Computed values

Crystal & Space group & System & Method & Remark & Surface energy [J/m²] & experiment \\
\hline
scandium titanium oxide ScTiO & P4/nmm & (1 1 0) surface, 8.9 Å film & r2SCAN & - & 1.5 & - \\
intermetallic Rh₅Cu & C2/m & (1 1 0) surface, 13.6 Å film & HSE06 & doubtful: it includes the strain energy of another functional's geometry & 2.5 & - \\
Mg2Sc2Co & I4/mmm & (001) surface, 10.0 Å film & r2SCAN & - & 0.8 & - \\
barium copper bismuth telluride BaCuBiTe₃ & P2₁/m & (0 1 0) surface, 4.4 Å film & PBEsol & - & 0.4 & - \\
Sc2RuCo & P4/mmm & (110) surface, 11.1 Å film & HISS & doubtful: it includes the strain energy of another functional's geometry & 2.3 & - \\
magnesium manganese fluoride MgMnF₄ & C2/c & (0 0 1) surface, 7.3 Å film & r2SCAN & - & 0.7 & - \\
nickel gallium phosphide Ni₇GaP₂ & I4/mmm & (1 0 0) surface, 5.4 Å film & r2SCAN+rVV10 & - & 2.1 & - \\
Zr5AlPb2 & I4/mcm & (101) surface, 12.3 Å film & r2SCAN & - & 1.6 & - \\
SrTiO3 & P21/m & (100) surface, 5.4 Å film & PBEsol & - & 0.7 & - \\
intermetallic Co₂Pt & I4/mmm & (1 1 0) surface, 9.3 Å film & BEEF-vdW & doubtful: it includes the strain energy of another functional's geometry & 2.1 & - \\
rubidium lithium bismuth chloride RbLi₂BiCl₆ & R3̄ & (112̄0) surface, 9.9 Å film & MACE-MPA-0 (machine-learned potential) & doubtful: the cell's symmetry or starting geometry may have kept it from a lower structure & 0.2 & - \\
intermetallic Ta₃IrRh₂ & P4/mmm & (1 0 1) surface, 5.5 Å film & PET-MAD-S 1.6 (machine-learned potential) & - & 2.9 & - \\
4H hexagonal silver & - & (101̄1) surface, 11.4 Å film & SCC-DFTB (tight binding) & - & 1.2 & Ag (Fm-3m): mean surface energy = 1.14 J/m² \\
titanium vanadium nitride Ti₃V₂N₄ & C2/m & (0 0 1) surface, 18.6 Å film & PET-OMAD-S (machine-learned potential) & - & 2.2 & - \\
In2HfSiO7 & Cm & (010) surface, 4.4 Å film & SevenNet-l3i5+D3(BJ) (machine-learned potential) & - & 1.3 & - \\
Hf₂CSe & R3m & (112̄0) surface, 5.1 Å film & PBEsol & - & 2.3 & - \\
FePd5 & Cmmm & (010) surface, 22.9 Å film & PBEsol & - & 1.8 & - \\
intermetallic Ti₂WNi & P4/mmm & (1 1 0) surface, 4.4 Å film & TM & doubtful: it includes the strain energy of another functional's geometry & 2.6 & - \\
chalcopyrite BeGeN₂ & - & (1 1 0) surface, 5.9 Å film & r2SCAN & - & 2.3 & - \\
intermetallic Mg₅Rh₄Pd & P4/mmm & (1 1 0) surface, 6.6 Å film & PET-OMAD-S (machine-learned potential) & - & 1.6 & - \\
Ti₂BN & Cmcm & (0 0 1) surface, 6.0 Å film & PET-MAD-S 1.6 (machine-learned potential) & - & 3.3 & - \\
Sr₂CN₂F₂ & P3̄m1 & (112̄0) surface, 10.0 Å film & LDA & doubtful: it includes the strain energy of another functional's geometry & 0.6 & - \\
intermetallic TaCo₄Al₅ & P4/mmm & (1 0 1) surface, 8.3 Å film & LDA & doubtful: it includes the strain energy of another functional's geometry & 3.1 & - \\
intermetallic Au₈AgIn₂ & Immm & (0 0 1) surface, 5.9 Å film & HSE06 & doubtful: it includes the strain energy of another functional's geometry & 0.8 & - \\
intermetallic Pd₂AgCuIn & R3m & (112̄0) surface, 4.3 Å film & PBEsol & - & 1.2 & - \\
K₂GeF₆ (potassium hexafluorogermanate) & Fm3̄m & (1 1 1) surface, 14.2 Å film & SevenNet-l3i5 (machine-learned potential) & - & 0.1 & - \\
intermetallic SrPtCuAl₅ & Imm2 & (0 1 0) surface, 10.9 Å film & BEEF-vdW & doubtful: it includes the strain energy of another functional's geometry & 1.2 & - \\
intermetallic Y₃Co₂Sn₃ & C2/m & (0 1 0) surface, 8.6 Å film & AM05 & doubtful: it includes the strain energy of another functional's geometry & 1.6 & - \\
intermetallic CoAg & P3̄m1 & (101̄0) surface, 9.3 Å film & HSE06 & doubtful: it includes the strain energy of another functional's geometry & 1.0 & - \\
intermetallic MgSc₂Ni & P4/mmm & (1 1 0) surface, 4.5 Å film & PBEsol & - & 1.2 & - \\
intermetallic Ru₃Rh₂CoAl₆ & Immm & (0 0 1) surface, 6.3 Å film & r2SCAN & - & 2.4 & - \\
intermetallic Sc₄FeCo₃ & I4/mmm & (1 0 0) surface, 10.8 Å film & PET-OMat-S (machine-learned potential) & - & 1.6 & - \\